DFT results

Formula; Symmetry; System; Functional; Average nearest-neighbor distance ⟨d_NN⟩ [Å]; Distance between the top and bottom atomic planes of the slab [Å]; Minimum interatomic distance [Å]
(100) orthorhombic magnesium germanium nitride surface; -; 5.5 Å thick; PBEsol; 1.827; 3.753; 1.766
(110) cubic Ti2MoAl surface; Fm-3m; 11.1 Å thick; PBEsol; 2.662; 8.872; 2.554